First-principles data

- Ge2 Ir1 Mo1 (P21, monoclinic), biaxially strained by -1.6% in the (001) plane: r2SCAN unit-cell edge length a 4.853 angstrom, unit cell dimension b 4.764 angstrom, lattice constant c 5.240 angstrom, density 11.88 g/cc, mean NN distance 2.470 angstrom, smallest first-neighbour distance of molybdenum 2.500 angstrom